First-principles data

compound & space group & system & method & remark & change in the rigid work of separation per S atom (from the pure crystal's) [eV] & peak traction (in rigid separation) [GPa] & relative change in the peak traction (from the pure crystal's) [%] \\
\hline
Cu & Fm-3m, cubic & brittle cleavage along a (111) sheet of S solutes occupying Cu lattice sites, 6.03 S per nm² or 1 per 3 primitive cells of the plane, neutral cell, cut between atomic planes 2.06 Å apart & r2SCAN meta-GGA & not checked against measurements & -1.46 & 11.8 & -46.4 \\